Relaxed structures from a DFT study of these cases:
- H2 adsorbed on TiN(111), with a full layer of O in the places of the next N, and H on one O in three, carrying the product of O-H* + CoCp2 → O-Co(C5H5)* + CpH
- the reaction Co(C5H5)* + H2 → CoH(C5H5)* + H* (with that H on an atom that held the fragment) on TiN(111), with a full layer of O in the places of the next N, and H on one O in three, carrying the product of O-H* + CoCp2 → O-Co(C5H5)* + CpH
- the reaction Co(C5H5)* + H2 → CoH* + CpH on TiN(111), with a full layer of O in the places of the next N, and H on one O in three, carrying the product of O-H* + CoCp2 → O-Co(C5H5)* + CpH

They can include metastable forms and reference structures, such as a clean host or a free molecule. Learned potentials proposed many of the starting structures, and made any amorphous part.

A slab (C5CoH8N36O24Ti48, net moment 2.9 μB), relaxed in r2SCAN+rVV10 with the first 48 atoms held:
122
Lattice="10.3475 0 0 -5.1737 8.9612 0 0 0 27.5" pbc="T T F"
O 1.725 0 6
O 6.898 0 6
O -0.862 1.494 6
O 4.312 1.494 6
O 1.725 2.987 6
O 6.898 2.987 6
O -0.862 4.481 6
O 4.312 4.481 6
O -3.449 5.974 6
O 1.725 5.974 6
O -0.862 7.468 6
O 4.312 7.468 6
Ti 3.449 0 6.95
Ti 8.623 0 6.95
Ti 0.862 1.494 6.95
Ti 6.036 1.494 6.95
Ti -1.725 2.987 6.95
Ti 3.449 2.987 6.95
Ti 0.862 4.481 6.95
Ti 6.036 4.481 6.95
Ti -1.725 5.974 6.95
Ti 3.449 5.974 6.95
Ti -4.312 7.468 6.95
Ti 0.862 7.468 6.95
N 0 0 8.169
N 5.174 0 8.169
N 2.587 1.494 8.169
N 7.761 1.494 8.169
N 0 2.987 8.169
N 5.174 2.987 8.169
N -2.587 4.481 8.169
N 2.587 4.481 8.169
N 0 5.974 8.169
N 5.174 5.974 8.169
N -2.587 7.468 8.169
N 2.587 7.468 8.169
Ti 1.725 0 9.389
Ti 6.898 0 9.389
Ti -0.862 1.494 9.389
Ti 4.312 1.494 9.389
Ti 1.725 2.987 9.389
Ti 6.898 2.987 9.389
Ti -0.862 4.481 9.389
Ti 4.312 4.481 9.389
Ti -3.449 5.974 9.389
Ti 1.725 5.974 9.389
Ti -0.862 7.468 9.389
Ti 4.312 7.468 9.389
N 8.623 -0.001 10.61
N 0.859 1.496 10.615
N 6.035 1.495 10.615
N -1.721 2.985 10.615
N 3.457 2.983 10.611
N 0.862 4.48 10.608
N 6.036 4.475 10.614
N -1.732 5.979 10.612
N 3.449 5.976 10.609
N -4.31 7.468 10.615
N 0.864 7.469 10.609
N -1.73 8.958 10.613
Ti 0.001 0 11.842
Ti 2.582 1.497 11.845
Ti 7.761 1.494 11.841
Ti 0.011 3.005 11.843
Ti -2.581 4.478 11.845
Ti 2.593 4.466 11.816
Ti -0.016 5.972 11.816
Ti 5.17 5.966 11.834
Ti 2.589 7.471 11.84
Ti -0.005 8.953 11.834
Ti 5.179 2.984 11.851
Ti -2.592 7.471 11.851
N 1.727 5.978 13.033
N 4.312 1.514 13.074
N 9.48 1.484 13.08
N 1.712 2.976 13.059
N 6.884 2.989 13.073
N -0.866 4.464 13.058
N 4.315 4.473 13.069
N -3.431 5.985 13.073
N -0.871 7.467 13.069
N 4.304 7.477 13.058
N -3.44 8.95 13.073
N 1.737 8.959 13.058
Ti 6.073 1.43 14.249
Ti 0.885 4.52 14.176
Ti 3.499 5.966 14.243
Ti 0.83 7.508 14.242
Ti 5.962 7.468 14.249
Ti 3.483 0.081 14.255
Ti 0.889 1.417 14.255
Ti 3.358 3.015 14.257
Ti 8.543 2.971 14.255
Ti 6.089 4.55 14.254
Ti -1.655 5.909 14.256
Ti 3.435 8.936 14.335
O 2.582 1.504 15.27
O 7.76 1.485 15.271
O -2.574 4.481 15.27
O 2.545 4.537 15.309
O 0.069 5.966 15.31
O 5.174 5.966 15.265
O 2.55 7.403 15.312
O -0.007 8.957 15.264
O 5.167 8.956 15.271
O 0.004 2.994 15.376
O 5.168 2.993 15.385
O -2.578 7.466 15.385
H 5.173 2.986 16.348
H 0.036 3.05 16.337
H -2.586 7.466 16.347
Co 1.732 6.012 16.655
H 1.904 3.56 18.411
H -0.443 4.878 18.417
C 1.773 4.631 18.471
C 0.54 5.323 18.474
H 3.879 5.379 18.508
C 2.82 5.59 18.51
C 0.814 6.717 18.516
H 0.083 7.51 18.522
C 2.228 6.884 18.551
H 2.756 7.824 18.588

A slab (C5CoH10N36O24Ti48, net moment 1.1 μB), relaxed in r2SCAN+rVV10 with the first 48 atoms held:
124
Lattice="10.3475 0 0 -5.1737 8.9612 0 0 0 27.5" pbc="T T F"
O 1.725 0 6
O 6.898 0 6
O -0.862 1.494 6
O 4.312 1.494 6
O 1.725 2.987 6
O 6.898 2.987 6
O -0.862 4.481 6
O 4.312 4.481 6
O -3.449 5.974 6
O 1.725 5.974 6
O -0.862 7.468 6
O 4.312 7.468 6
Ti 3.449 0 6.95
Ti 8.623 0 6.95
Ti 0.862 1.494 6.95
Ti 6.036 1.494 6.95
Ti -1.725 2.987 6.95
Ti 3.449 2.987 6.95
Ti 0.862 4.481 6.95
Ti 6.036 4.481 6.95
Ti -1.725 5.974 6.95
Ti 3.449 5.974 6.95
Ti -4.312 7.468 6.95
Ti 0.862 7.468 6.95
N 0 0 8.169
N 5.174 0 8.169
N 2.587 1.494 8.169
N 7.761 1.494 8.169
N 0 2.987 8.169
N 5.174 2.987 8.169
N -2.587 4.481 8.169
N 2.587 4.481 8.169
N 0 5.974 8.169
N 5.174 5.974 8.169
N -2.587 7.468 8.169
N 2.587 7.468 8.169
Ti 1.725 0 9.389
Ti 6.898 0 9.389
Ti -0.862 1.494 9.389
Ti 4.312 1.494 9.389
Ti 1.725 2.987 9.389
Ti 6.898 2.987 9.389
Ti -0.862 4.481 9.389
Ti 4.312 4.481 9.389
Ti -3.449 5.974 9.389
Ti 1.725 5.974 9.389
Ti -0.862 7.468 9.389
Ti 4.312 7.468 9.389
N 0.861 1.495 10.612
N 6.033 1.494 10.617
N -1.722 2.987 10.612
N 3.456 2.984 10.613
N 0.864 4.483 10.607
N 6.035 4.474 10.613
N -1.731 5.978 10.613
N 3.451 5.976 10.611
N -4.31 7.465 10.617
N 0.863 7.47 10.61
N -1.73 8.957 10.613
N 3.449 8.96 10.61
Ti 0.003 0.001 11.833
Ti 2.585 1.494 11.847
Ti 7.76 1.497 11.832
Ti 0.008 3.001 11.833
Ti -2.585 4.479 11.846
Ti 2.595 4.469 11.818
Ti -0.014 5.975 11.818
Ti 5.17 5.959 11.84
Ti 2.588 7.47 11.84
Ti -0.01 8.95 11.838
Ti 5.174 2.985 11.858
Ti -2.588 7.467 11.857
N 1.714 2.971 13.049
N -0.871 4.462 13.049
N 1.73 5.982 13.036
N 4.309 1.514 13.074
N 9.48 1.485 13.071
N 6.881 2.992 13.07
N 4.307 4.48 13.083
N -3.432 5.983 13.075
N -0.86 7.464 13.081
N 4.304 7.476 13.06
N -3.436 8.947 13.071
N 1.736 8.958 13.058
Ti 0.879 4.508 14.148
Ti 0.891 1.415 14.247
Ti 6.069 1.434 14.237
Ti 8.54 2.972 14.248
Ti -1.668 5.908 14.247
Ti 5.965 7.467 14.243
Ti 3.486 0.081 14.259
Ti 3.364 3.004 14.251
Ti 6.088 4.552 14.26
Ti 3.484 5.979 14.276
Ti 0.848 7.502 14.274
Ti 3.439 8.942 14.34
O 2.575 1.503 15.275
O 7.761 1.486 15.268
O -0.007 2.974 15.347
O -2.572 4.476 15.276
O 2.515 4.549 15.341
O 0.093 5.949 15.333
O 5.172 5.97 15.271
O 2.576 7.452 15.259
O -0.002 8.958 15.271
O 5.166 8.959 15.266
O 5.171 2.989 15.387
O -2.58 7.465 15.388
H 5.216 2.945 16.347
H 0.081 3.102 16.303
H -2.607 7.474 16.349
Co 1.359 5.353 16.707
H 6.7 1.701 17.57
H 6.339 1.914 18.188
H -0.964 5.387 18.243
C 0.113 5.364 18.337
H 0.656 7.545 18.28
H 3.136 3.98 18.353
C 0.909 4.195 18.404
C 2.273 4.629 18.39
C 2.31 6.056 18.411
C 0.974 6.517 18.358
H 3.199 6.665 18.368
H 0.561 3.174 18.469

A slab (C5CoH10N36O24Ti48, net moment 1.1 μB), relaxed in r2SCAN+rVV10 with the first 48 atoms held:
124
Lattice="10.3475 0 0 -5.1737 8.9612 0 0 0 27.5" pbc="T T F"
O 1.725 0 6
O 6.898 0 6
O -0.862 1.494 6
O 4.312 1.494 6
O 1.725 2.987 6
O 6.898 2.987 6
O -0.862 4.481 6
O 4.312 4.481 6
O -3.449 5.974 6
O 1.725 5.974 6
O -0.862 7.468 6
O 4.312 7.468 6
Ti 3.449 0 6.95
Ti 8.623 0 6.95
Ti 0.862 1.494 6.95
Ti 6.036 1.494 6.95
Ti -1.725 2.987 6.95
Ti 3.449 2.987 6.95
Ti 0.862 4.481 6.95
Ti 6.036 4.481 6.95
Ti -1.725 5.974 6.95
Ti 3.449 5.974 6.95
Ti -4.312 7.468 6.95
Ti 0.862 7.468 6.95
N 0 0 8.169
N 5.174 0 8.169
N 2.587 1.494 8.169
N 7.761 1.494 8.169
N 0 2.987 8.169
N 5.174 2.987 8.169
N -2.587 4.481 8.169
N 2.587 4.481 8.169
N 0 5.974 8.169
N 5.174 5.974 8.169
N -2.587 7.468 8.169
N 2.587 7.468 8.169
Ti 1.725 0 9.389
Ti 6.898 0 9.389
Ti -0.862 1.494 9.389
Ti 4.312 1.494 9.389
Ti 1.725 2.987 9.389
Ti 6.898 2.987 9.389
Ti -0.862 4.481 9.389
Ti 4.312 4.481 9.389
Ti -3.449 5.974 9.389
Ti 1.725 5.974 9.389
Ti -0.862 7.468 9.389
Ti 4.312 7.468 9.389
N 0.861 1.495 10.612
N 6.033 1.493 10.617
N -1.722 2.987 10.612
N 3.456 2.984 10.612
N 0.864 4.483 10.607
N 6.035 4.474 10.613
N -1.731 5.978 10.613
N 3.451 5.976 10.611
N -4.31 7.465 10.617
N 0.863 7.47 10.61
N -1.73 8.957 10.613
N 3.449 8.96 10.61
Ti 0.004 0.001 11.832
Ti 2.584 1.495 11.846
Ti 7.759 1.498 11.833
Ti 0.008 3 11.833
Ti -2.585 4.478 11.846
Ti 2.595 4.469 11.818
Ti -0.014 5.976 11.817
Ti 5.17 5.96 11.841
Ti 2.588 7.47 11.84
Ti -0.011 8.95 11.839
Ti 5.174 2.985 11.858
Ti -2.589 7.467 11.857
N 1.713 2.97 13.049
N -0.871 4.462 13.049
N 1.73 5.982 13.035
N 4.31 1.514 13.074
N 9.481 1.485 13.072
N 6.88 2.991 13.071
N 4.307 4.48 13.082
N -3.431 5.983 13.075
N -0.86 7.464 13.081
N 4.304 7.475 13.059
N -3.437 8.947 13.071
N 1.735 8.959 13.058
Ti 0.879 4.508 14.147
Ti 0.89 1.414 14.249
Ti 6.071 1.432 14.241
Ti 3.364 3.004 14.249
Ti 8.54 2.971 14.249
Ti -1.669 5.908 14.247
Ti 5.965 7.467 14.243
Ti 3.485 0.081 14.258
Ti 6.089 4.551 14.258
Ti 3.485 5.979 14.277
Ti 0.849 7.502 14.275
Ti 3.44 8.94 14.334
O 2.576 1.504 15.275
O 7.762 1.485 15.266
O -0.007 2.975 15.349
O -2.571 4.476 15.276
O 2.515 4.549 15.34
O 0.093 5.948 15.333
O 5.172 5.969 15.271
O 2.575 7.451 15.259
O -0.003 8.957 15.272
O 5.167 8.959 15.267
O 5.169 2.99 15.388
O -2.58 7.465 15.388
H 5.193 2.966 16.35
H 0.077 3.098 16.305
H -2.607 7.474 16.35
Co 1.362 5.357 16.706
H 7.793 0.668 17.664
H -0.959 5.377 18.244
C 0.118 5.363 18.337
H 0.649 7.548 18.268
H 7.829 0.588 18.404
H 3.149 3.998 18.352
C 0.921 4.198 18.404
C 2.283 4.642 18.389
C 2.311 6.069 18.407
C 0.972 6.521 18.353
H 3.195 6.685 18.356
H 0.58 3.175 18.468

A slab (C5CoH8N36O24Ti48, net moment 2.4 μB), relaxed in r2SCAN+rVV10 with the first 48 atoms held:
122
Lattice="10.3475 0 0 -5.1737 8.9612 0 0 0 27.5" pbc="T T F"
O 1.725 0 6
O 6.898 0 6
O -0.862 1.494 6
O 4.312 1.494 6
O 1.725 2.987 6
O 6.898 2.987 6
O -0.862 4.481 6
O 4.312 4.481 6
O -3.449 5.974 6
O 1.725 5.974 6
O -0.862 7.468 6
O 4.312 7.468 6
Ti 3.449 0 6.95
Ti 8.623 0 6.95
Ti 0.862 1.494 6.95
Ti 6.036 1.494 6.95
Ti -1.725 2.987 6.95
Ti 3.449 2.987 6.95
Ti 0.862 4.481 6.95
Ti 6.036 4.481 6.95
Ti -1.725 5.974 6.95
Ti 3.449 5.974 6.95
Ti -4.312 7.468 6.95
Ti 0.862 7.468 6.95
N 0 0 8.169
N 5.174 0 8.169
N 2.587 1.494 8.169
N 7.761 1.494 8.169
N 0 2.987 8.169
N 5.174 2.987 8.169
N -2.587 4.481 8.169
N 2.587 4.481 8.169
N 0 5.974 8.169
N 5.174 5.974 8.169
N -2.587 7.468 8.169
N 2.587 7.468 8.169
Ti 1.725 0 9.389
Ti 6.898 0 9.389
Ti -0.862 1.494 9.389
Ti 4.312 1.494 9.389
Ti 1.725 2.987 9.389
Ti 6.898 2.987 9.389
Ti -0.862 4.481 9.389
Ti 4.312 4.481 9.389
Ti -3.449 5.974 9.389
Ti 1.725 5.974 9.389
Ti -0.862 7.468 9.389
Ti 4.312 7.468 9.389
N 0.86 1.5 10.612
N 6.037 1.491 10.611
N -1.72 2.985 10.613
N 3.455 2.986 10.612
N 0.863 4.482 10.611
N 6.035 4.474 10.612
N -1.728 5.979 10.612
N 3.451 5.975 10.611
N 0.864 7.466 10.612
N 6.035 7.468 10.613
N -1.73 8.959 10.611
N 3.448 8.958 10.611
Ti 0.006 0.007 11.827
Ti 2.583 1.496 11.842
Ti 7.761 1.493 11.834
Ti 0.007 3.002 11.842
Ti 5.183 2.976 11.836
Ti -2.583 4.48 11.842
Ti 2.59 4.474 11.828
Ti -0.011 5.971 11.826
Ti 5.182 5.963 11.829
Ti -2.596 7.468 11.845
Ti 2.587 7.464 11.847
Ti -0.008 8.957 11.83
N 4.317 1.509 13.063
N 9.483 1.487 13.073
N 1.71 2.981 13.061
N 6.881 2.99 13.065
N -0.857 4.464 13.062
N 4.307 4.485 13.073
N -3.447 5.987 13.06
N 1.73 5.977 13.059
N -0.857 7.466 13.068
N 4.302 7.466 13.064
N -3.441 8.946 13.066
N 1.735 8.957 13.058
Ti 3.487 0.067 14.244
Ti 0.896 1.419 14.245
Ti 6.07 1.429 14.245
Ti 3.369 2.991 14.245
Ti 8.544 2.987 14.244
Ti 0.906 4.518 14.216
Ti 6.076 4.549 14.248
Ti -1.714 5.913 14.21
Ti 8.619 0.007 14.328
Ti 3.45 5.968 14.335
Ti 0.868 7.503 14.274
Ti 5.958 7.471 14.25
O 5.165 0.003 15.258
O 10.341 0.002 15.263
O 2.586 1.493 15.261
O 7.762 1.493 15.265
O -2.585 4.479 15.262
O 2.59 4.483 15.266
O 0 5.965 15.312
O 5.168 5.966 15.263
O 2.589 7.46 15.253
O -0.001 2.984 15.381
O 5.172 2.988 15.38
O -2.585 7.466 15.372
H 0.002 2.978 16.345
H 5.168 2.992 16.342
H -2.491 7.424 16.335
Co -0.067 6.267 17.141
H -1.484 8.705 17.982
H 1.194 8.696 18.068
C -0.87 7.891 18.343
C 0.549 7.902 18.414
C -1.328 6.63 18.816
H -2.359 6.316 18.898
C 0.974 6.652 18.935
H 1.998 6.35 19.095
C -0.185 5.856 19.185
H -0.199 4.866 19.613

A slab (C5CoH10N36O24Ti48, net moment 1 μB), relaxed in r2SCAN+rVV10 with the first 48 atoms held:
124
Lattice="10.3475 0 0 -5.1737 8.9612 0 0 0 27.5" pbc="T T F"
O 1.725 0 6
O 6.898 0 6
O -0.862 1.494 6
O 4.312 1.494 6
O 1.725 2.987 6
O 6.898 2.987 6
O -0.862 4.481 6
O 4.312 4.481 6
O -3.449 5.974 6
O 1.725 5.974 6
O -0.862 7.468 6
O 4.312 7.468 6
Ti 3.449 0 6.95
Ti 8.623 0 6.95
Ti 0.862 1.494 6.95
Ti 6.036 1.494 6.95
Ti -1.725 2.987 6.95
Ti 3.449 2.987 6.95
Ti 0.862 4.481 6.95
Ti 6.036 4.481 6.95
Ti -1.725 5.974 6.95
Ti 3.449 5.974 6.95
Ti -4.312 7.468 6.95
Ti 0.862 7.468 6.95
N 0 0 8.169
N 5.174 0 8.169
N 2.587 1.494 8.169
N 7.761 1.494 8.169
N 0 2.987 8.169
N 5.174 2.987 8.169
N -2.587 4.481 8.169
N 2.587 4.481 8.169
N 0 5.974 8.169
N 5.174 5.974 8.169
N -2.587 7.468 8.169
N 2.587 7.468 8.169
Ti 1.725 0 9.389
Ti 6.898 0 9.389
Ti -0.862 1.494 9.389
Ti 4.312 1.494 9.389
Ti 1.725 2.987 9.389
Ti 6.898 2.987 9.389
Ti -0.862 4.481 9.389
Ti 4.312 4.481 9.389
Ti -3.449 5.974 9.389
Ti 1.725 5.974 9.389
Ti -0.862 7.468 9.389
Ti 4.312 7.468 9.389
N 0.861 1.495 10.612
N 6.033 1.493 10.617
N -1.722 2.986 10.612
N 3.456 2.984 10.612
N 0.864 4.483 10.607
N 6.035 4.474 10.613
N -1.731 5.978 10.612
N 3.451 5.976 10.611
N -4.31 7.465 10.617
N 0.863 7.47 10.61
N -1.73 8.957 10.613
N 3.449 8.96 10.61
Ti 0.003 0 11.833
Ti 2.584 1.494 11.846
Ti 7.759 1.496 11.834
Ti 0.008 3.001 11.834
Ti -2.585 4.478 11.846
Ti 2.594 4.468 11.818
Ti -0.014 5.975 11.818
Ti 5.17 5.959 11.839
Ti 2.588 7.471 11.84
Ti -0.011 8.95 11.838
Ti 5.174 2.986 11.858
Ti -2.588 7.468 11.857
N 1.713 2.971 13.05
N -0.87 4.462 13.049
N 1.729 5.981 13.036
N 4.311 1.513 13.074
N 9.48 1.485 13.071
N 6.88 2.991 13.071
N 4.307 4.481 13.081
N -3.431 5.983 13.074
N -0.86 7.464 13.081
N 4.304 7.477 13.059
N -3.437 8.947 13.07
N 1.736 8.96 13.06
Ti 0.891 1.414 14.245
Ti 6.071 1.433 14.244
Ti 3.365 3.004 14.246
Ti 8.54 2.972 14.246
Ti 0.88 4.508 14.152
Ti -1.668 5.908 14.246
Ti 5.966 7.467 14.242
Ti 3.485 0.079 14.257
Ti 6.089 4.552 14.26
Ti 3.486 5.979 14.274
Ti 0.848 7.504 14.273
Ti 3.438 8.942 14.342
O 2.576 1.503 15.278
O 7.763 1.487 15.268
O -2.571 4.476 15.276
O 2.52 4.549 15.339
O 0.093 5.951 15.332
O 5.173 5.969 15.27
O 2.575 7.448 15.26
O -0.005 8.958 15.271
O 5.167 8.959 15.267
O -0.008 2.973 15.35
O 5.169 2.992 15.386
O -2.58 7.464 15.388
H 5.173 2.962 16.348
H 0.059 3.075 16.309
H -2.612 7.463 16.349
Co 1.369 5.364 16.704
H 3.663 1.72 17.521
H 4.023 1.831 18.166
H -0.876 4.673 18.26
C 0.159 4.974 18.339
H 0.025 7.222 18.28
H 1.27 3.037 18.375
C 1.278 4.118 18.38
H 3.474 4.595 18.367
C 2.454 4.949 18.397
C 0.637 6.336 18.355
C 2.05 6.309 18.439
H 2.705 7.166 18.409

A slab (C5CoH10N36O24Ti48, net moment 1 μB), relaxed in r2SCAN+rVV10 with the first 48 atoms held:
124
Lattice="10.3475 0 0 -5.1737 8.9612 0 0 0 27.5" pbc="T T F"
O 1.725 0 6
O 6.898 0 6
O -0.862 1.494 6
O 4.312 1.494 6
O 1.725 2.987 6
O 6.898 2.987 6
O -0.862 4.481 6
O 4.312 4.481 6
O -3.449 5.974 6
O 1.725 5.974 6
O -0.862 7.468 6
O 4.312 7.468 6
Ti 3.449 0 6.95
Ti 8.623 0 6.95
Ti 0.862 1.494 6.95
Ti 6.036 1.494 6.95
Ti -1.725 2.987 6.95
Ti 3.449 2.987 6.95
Ti 0.862 4.481 6.95
Ti 6.036 4.481 6.95
Ti -1.725 5.974 6.95
Ti 3.449 5.974 6.95
Ti -4.312 7.468 6.95
Ti 0.862 7.468 6.95
N 0 0 8.169
N 5.174 0 8.169
N 2.587 1.494 8.169
N 7.761 1.494 8.169
N 0 2.987 8.169
N 5.174 2.987 8.169
N -2.587 4.481 8.169
N 2.587 4.481 8.169
N 0 5.974 8.169
N 5.174 5.974 8.169
N -2.587 7.468 8.169
N 2.587 7.468 8.169
Ti 1.725 0 9.389
Ti 6.898 0 9.389
Ti -0.862 1.494 9.389
Ti 4.312 1.494 9.389
Ti 1.725 2.987 9.389
Ti 6.898 2.987 9.389
Ti -0.862 4.481 9.389
Ti 4.312 4.481 9.389
Ti -3.449 5.974 9.389
Ti 1.725 5.974 9.389
Ti -0.862 7.468 9.389
Ti 4.312 7.468 9.389
N 0.861 1.495 10.612
N 6.033 1.493 10.617
N -1.722 2.986 10.612
N 3.456 2.984 10.612
N 0.864 4.483 10.607
N 6.035 4.474 10.613
N -1.731 5.978 10.613
N 3.451 5.976 10.611
N -4.31 7.465 10.617
N 0.863 7.47 10.61
N -1.73 8.957 10.613
N 3.449 8.96 10.609
Ti 0.004 0 11.833
Ti 2.584 1.494 11.846
Ti 7.759 1.497 11.833
Ti 0.008 3.001 11.834
Ti -2.585 4.478 11.846
Ti 2.595 4.468 11.819
Ti -0.014 5.975 11.818
Ti 5.17 5.959 11.839
Ti 2.589 7.47 11.84
Ti -0.011 8.95 11.838
Ti 5.174 2.986 11.857
Ti -2.588 7.467 11.857
N 1.729 5.981 13.036
N 4.309 1.514 13.073
N 9.48 1.485 13.072
N 1.713 2.971 13.05
N 6.88 2.992 13.07
N -0.87 4.462 13.05
N 4.308 4.48 13.082
N -3.432 5.983 13.075
N -0.861 7.464 13.081
N 4.304 7.477 13.059
N -3.437 8.947 13.071
N 1.737 8.959 13.058
Ti 0.892 1.414 14.246
Ti 6.071 1.435 14.237
Ti 3.365 3.004 14.249
Ti 8.539 2.971 14.247
Ti 0.879 4.509 14.153
Ti -1.668 5.909 14.247
Ti 5.965 7.468 14.243
Ti 3.485 0.081 14.258
Ti 6.088 4.552 14.262
Ti 3.487 5.98 14.273
Ti 0.848 7.503 14.271
Ti 3.438 8.942 14.342
O 2.576 1.503 15.276
O 7.761 1.486 15.267
O -2.571 4.476 15.276
O 2.52 4.551 15.336
O 0.093 5.952 15.334
O 5.172 5.97 15.271
O 2.575 7.449 15.26
O -0.003 8.958 15.273
O 5.166 8.96 15.267
O -0.008 2.974 15.351
O 5.168 2.989 15.386
O -2.58 7.464 15.388
H 5.189 2.933 16.347
H 0.054 3.075 16.309
H -2.611 7.466 16.35
Co 1.373 5.37 16.703
H 5.514 1.02 17.534
H 5.515 1.409 18.172
H 1.514 3.032 18.323
H -0.784 4.453 18.299
H 3.56 4.793 18.333
H -0.127 7.074 18.323
C 1.417 4.108 18.361
C 0.22 4.85 18.353
C 2.512 5.047 18.38
C 0.569 6.25 18.374
C 1.979 6.36 18.443
H 2.547 7.277 18.418

A slab (C5CoH8N36O24Ti48, net moment 1 μB), relaxed in r2SCAN+rVV10 with the first 48 atoms held:
122
Lattice="10.3475 0 0 -5.1737 8.9612 0 0 0 27.5" pbc="T T F"
O 1.725 0 6
O 6.898 0 6
O -0.862 1.494 6
O 4.312 1.494 6
O 1.725 2.987 6
O 6.898 2.987 6
O -0.862 4.481 6
O 4.312 4.481 6
O -3.449 5.974 6
O 1.725 5.974 6
O -0.862 7.468 6
O 4.312 7.468 6
Ti 3.449 0 6.95
Ti 8.623 0 6.95
Ti 0.862 1.494 6.95
Ti 6.036 1.494 6.95
Ti -1.725 2.987 6.95
Ti 3.449 2.987 6.95
Ti 0.862 4.481 6.95
Ti 6.036 4.481 6.95
Ti -1.725 5.974 6.95
Ti 3.449 5.974 6.95
Ti -4.312 7.468 6.95
Ti 0.862 7.468 6.95
N 0 0 8.169
N 5.174 0 8.169
N 2.587 1.494 8.169
N 7.761 1.494 8.169
N 0 2.987 8.169
N 5.174 2.987 8.169
N -2.587 4.481 8.169
N 2.587 4.481 8.169
N 0 5.974 8.169
N 5.174 5.974 8.169
N -2.587 7.468 8.169
N 2.587 7.468 8.169
Ti 1.725 0 9.389
Ti 6.898 0 9.389
Ti -0.862 1.494 9.389
Ti 4.312 1.494 9.389
Ti 1.725 2.987 9.389
Ti 6.898 2.987 9.389
Ti -0.862 4.481 9.389
Ti 4.312 4.481 9.389
Ti -3.449 5.974 9.389
Ti 1.725 5.974 9.389
Ti -0.862 7.468 9.389
Ti 4.312 7.468 9.389
N 0.861 1.495 10.612
N 6.033 1.493 10.617
N -1.722 2.986 10.613
N 3.456 2.984 10.613
N 0.864 4.483 10.607
N 6.035 4.473 10.613
N -1.731 5.978 10.613
N 3.451 5.976 10.61
N -4.31 7.465 10.617
N 0.863 7.47 10.611
N -1.73 8.957 10.613
N 3.449 8.96 10.61
Ti 0.004 0.001 11.833
Ti 2.584 1.495 11.846
Ti 7.759 1.497 11.834
Ti 0.008 3.001 11.834
Ti -2.584 4.478 11.846
Ti 2.595 4.468 11.818
Ti -0.014 5.975 11.817
Ti 5.17 5.96 11.84
Ti 2.588 7.47 11.84
Ti -0.011 8.951 11.839
Ti 5.174 2.985 11.857
Ti -2.588 7.467 11.857
N 1.713 2.971 13.05
N -0.87 4.462 13.05
N 1.729 5.981 13.036
N 4.31 1.514 13.075
N 9.48 1.485 13.071
N 6.88 2.991 13.071
N 4.308 4.48 13.082
N -3.432 5.983 13.074
N -0.86 7.464 13.081
N 4.304 7.477 13.059
N -3.436 8.946 13.07
N 1.737 8.959 13.059
Ti 0.891 1.414 14.246
Ti 6.072 1.433 14.242
Ti 3.364 3.004 14.248
Ti 8.54 2.972 14.247
Ti 0.879 4.509 14.151
Ti -1.669 5.909 14.246
Ti 5.965 7.467 14.242
Ti 3.485 0.082 14.259
Ti 6.089 4.551 14.259
Ti 3.487 5.979 14.274
Ti 0.848 7.504 14.273
Ti 3.439 8.942 14.339
O 2.575 1.504 15.276
O 7.763 1.487 15.267
O -2.571 4.476 15.277
O 2.521 4.55 15.337
O 0.094 5.953 15.333
O 5.173 5.969 15.271
O 2.575 7.449 15.259
O -0.004 8.957 15.271
O 5.167 8.96 15.267
O -0.007 2.974 15.35
O 5.168 2.99 15.388
O -2.581 7.464 15.388
H 5.183 2.962 16.349
H 0.058 3.076 16.308
H -2.612 7.463 16.349
Co 1.373 5.372 16.702
H -0.826 4.586 18.296
H 3.527 4.709 18.344
H -0.039 7.171 18.296
H 1.394 3.05 18.366
C 1.353 4.13 18.379
C 0.196 4.932 18.355
C 2.493 5.014 18.384
C 0.614 6.313 18.362
C 2.027 6.353 18.431
H 2.641 7.239 18.396
